HSE06 run on amorphous Al2O3/amorphous InGa3Zn2O8 heterostructure, In atom (bonded to 5 O at 2.07 to 2.46 Å; 0.4 Å into the amorphous InGa3Zn2O8 from the interface) in a stack (remark: one small model of the interface) finished: intrinsic-atomic-orbital (IAO) charge of In (ground state) = 1.26 e